First-principles data

SrB2PbO6 in R-3, +1.5% biaxial strain in the (0001) plane
functional: MACE-MPA-0 (machine-learned potential)
cell volume per atom: 13.3 Å3/atom